Within DD-RSH-CAM, interstitial H in Mg3TeO6 (R-3) is found to have a charge-state transition level (+/-) referenced to the VBM of 5.86 eV and a charge-state transition level (+/-) under the CBM of 1.37 eV.
Within DFT-r2SCAN, an orthorhombic manganese monophosphide(100) slab (top layer half a plane of Mn, then P) is found to have a surface energy per unit area of 1.77 J/m².
O vacancy in Sr(OH)2 (Pnma) (site 4c at 0.37 0.25 0.87, in the growth that favours it most) was studied in r2SCAN with HSE06 band edges (remark: further charges may be stable), where its defect formation energy ΔH_D,q (q = +2, E_F = E_V) equals -4.62 eV and its defect formation energy ΔH_D,q (q = 0, E_F = E_V) equals 1.54 eV.
Within DFT-HSE06, a BaCaMgF6(10-11) slab (P-31c) (top layer F (out of BaF2), then Mg and F, from the bulk band edges) is found to have a CBM depth below vacuum of 1.07 eV.
a NbNiP2(001) slab (Pnma) (top layer P, then Ni) was studied in DFT-r2SCAN, where its outward displacement of the outermost P atoms relative to the slab centre equals -0.08 Å.
A Ni-for-Mg substitution (NiMg) in ordered Mg0.25Zn0.75Se (I-42m) (at the allowed chemical potentials that minimize its formation energy) was studied in r2SCAN with HSE06 band edges, where its formation energy for E_F in the middle of the band gap equals 0.45 eV.
Within DFT-HSE06, a double perovskite NaBa2ReO6(111) slab (top layer half a plane of Na, then Ba, from the bulk band edges) is found to have a CBM depth below vacuum of 1.37 eV.
Within DFT-r2SCAN, a chemically disordered alloy of Sc0.25Bi0.75VO4 (I41/amd) is found to have a mixing enthalpy ΔH_mix of 12.8 meV/atom, an Ω (regular solution model) of 0.411 eV per shared site, a volumetric mass density of 5.73 g/cm^3 and a (V − V_Vegard)/V_Vegard of 0.2 %.
A Tl-for-Pb substitution (TlPb) in Pb2SmAl3O8 (Pn-3m) (at the allowed chemical potentials that minimize its formation energy) was studied in r2SCAN with HSE06 band edges (remark: further charges may be stable; The perfect crystal gains by a distortion that a defect or a carrier set off in another calculation, so it is probably unstable at 0 K, and these numbers are for the undistorted form), where its formation energy for E_F in the middle of the band gap equals 0.19 eV.
The (0001) surface of ZrTiInN (P-3m1) (ending in In over Ti) was studied in DFT-r2SCAN, where its workfunction equals 4.07 eV.
Within DFT-r2SCAN, a Sr3PdIrO6(110) slab (C2/c) (top layer O, then Sr, from the bulk band edges) is found to have a CBM depth below vacuum of 3.25 eV.
Cl and O on each other's sites in YbOCl (R-3m) (charge: 0) was studied in r2SCAN+rVV10, where its site-exchange energy for two neighboring atoms equals 3.30 eV.